Calculated properties

[r²SCAN] barium calcium telluride (Ba₂CaTe₃) (P-3m1): directionally averaged hole effective mass (harmonic mean) = 0.433 m₀
[r²SCAN] CdHg₂ZnS₃Se (Pm): directionally averaged hole effective mass (harmonic mean) = 0.210 m₀, frequency of the highest optical mode at Γ in the computed cell = 304.6 cm^-1, mixing energy relative to Cd₃ZnS₃Se and Hg₃ZnS₃Se in the Pm structure = 0.076 meV/atom
[r²SCAN] Cs₂PoI₆ (I4/m) (remark: doubtful): directionally averaged hole effective mass (harmonic mean) = 0.942 m₀
[rev-vdW-DF2] Y₃Tl₃S₃TeSe₂ (Cm): directionally averaged hole effective mass (harmonic mean) = 0.324 m₀
[HSE06+D3(BJ)] In₂SeS (P2/m): directionally averaged hole effective mass (harmonic mean) = 0.284 m₀, Voigt–Reuss–Hill shear modulus = 17.88 GPa, Young's modulus (Voigt–Reuss–Hill average) = 45.67 GPa, frequency of the highest optical mode at Γ in the computed cell = 306.6 cm^-1, mixing energy relative to InS and InSe in the R-3m structure = 2.875 meV/atom, isotropic Poisson ratio (VRH) = 0.277
[PBEsol] HgZn₄S₄Se (Imm2): directionally averaged hole effective mass (harmonic mean) = 0.290 m₀, Voigt–Reuss–Hill shear modulus = 28.39 GPa, Young's modulus (Voigt–Reuss–Hill average) = 75.25 GPa, isotropic Poisson ratio (VRH) = 0.325, v_L (polycrystal) = 4.547 km s⁻¹
[LDA] scandium tantalum oxide (ScTaO₄) (I4₁md): directionally averaged hole effective mass (harmonic mean) = 2.126 m₀
[rev-vdW-DF2] magnesium cadmium zinc oxide (MgCdZnO₃) (Imm2): directionally averaged hole effective mass (harmonic mean) = 0.588 m₀
[vdW-DF2] Mg6ZrO8 (Fm-3m) (remark: doubtful): directionally averaged hole effective mass (harmonic mean) = 2.148 m₀
[r2SCAN+rVV10] cesium gold chloride (Cs₃AuCl₂) (I4/mmm): directionally averaged hole effective mass (harmonic mean) = 0.709 m₀
[r2SCAN+D3(BJ)+SOC] lithium cadmium bismuth fluoride (LiCdBiF₆) (P3): directionally averaged hole effective mass (harmonic mean) = 1.673 m₀
[LDA] SrPbAlTaO₆ (F-43m) (remark: doubtful): directionally averaged hole effective mass (harmonic mean) = 1.348 m₀
[r2SCAN+D3(BJ)] Cs₆Au₄BrCl (I4/mmm): directionally averaged hole effective mass (harmonic mean) = 0.403 m₀, frequency of the highest optical mode at Γ in the computed cell = 109.6 cm^-1
[TASK] BaSrSn (F-43m): directionally averaged hole effective mass (harmonic mean) = 0.755 m₀
[r²SCAN] cesium sodium rhodium chloride (Cs₂NaRhCl₆) (Fm-3m): directionally averaged hole effective mass (harmonic mean) = 3.435 m₀
[PBEsol] sodium silver niobium oxide (NaAgNb₆O₁₆) (C2) (remark: doubtful): directionally averaged hole effective mass (harmonic mean) = 2.909 m₀
[r²SCAN] B₄P₂AsSb (Amm2): directionally averaged hole effective mass (harmonic mean) = 0.244 m₀
[LDA] CaZn₂PI₃ (Pm): directionally averaged hole effective mass (harmonic mean) = 0.651 m₀
[r²SCAN] barium tin tungsten oxide (BaSnWO₆) (P312): directionally averaged hole effective mass (harmonic mean) = 2.013 m₀
[r²SCAN] Cd₃Zn₃S₂Se₄ (P3m1): directionally averaged hole effective mass (harmonic mean) = 0.393 m₀
[r²SCAN] AgPbAsO₄ (P-1): directionally averaged hole effective mass (harmonic mean) = 2.371 m₀
[r2SCAN+D3(BJ)] calcium indium oxide (Ca₃In₂O₆) (I4/mmm): directionally averaged hole effective mass (harmonic mean) = 0.899 m₀
[PBEsol] calcium tin selenide (Ca₃SnSe₄) (Cmmm): directionally averaged hole effective mass (harmonic mean) = 0.693 m₀, Voigt–Reuss–Hill shear modulus = 31.24 GPa, Young's modulus (Voigt–Reuss–Hill average) = 78.24 GPa, isotropic Poisson ratio (VRH) = 0.252, v_L (polycrystal) = 4.606 km s⁻¹
[r²SCAN] CsKSeF₆ (P312) (remark: doubtful): directionally averaged hole effective mass (harmonic mean) = 4.778 m₀
[BEEF-vdW] TiHf₂S₂Se₄ (C2): directionally averaged hole effective mass (harmonic mean) = 0.277 m₀
[r²SCAN] half-Heusler TiRhBi: directionally averaged hole effective mass (harmonic mean) = 0.575 m₀
[r²SCAN] CaInP (P3m1): directionally averaged hole effective mass (harmonic mean) = 0.285 m₀
[r2SCAN+D3(BJ)] RbTlCuAuI₄ (C2): directionally averaged hole effective mass (harmonic mean) = 1.759 m₀
[LDA] Zn2Ge3O8 (C2/m) (remark: doubtful): directionally averaged hole effective mass (harmonic mean) = 1.555 m₀
[r2SCAN+D3(BJ)] Ba₃Sr₃B₂P₂O₆ (P-6m2) (remark: doubtful): directionally averaged hole effective mass (harmonic mean) = 0.973 m₀
[PBEsol] cesium potassium iodide (Cs₃KI₄) (Cmmm) (remark: doubtful): directionally averaged hole effective mass (harmonic mean) = 1.079 m₀
[r2SCAN+D3(BJ)] LaHF₂ (R3m): directionally averaged hole effective mass (harmonic mean) = 2.723 m₀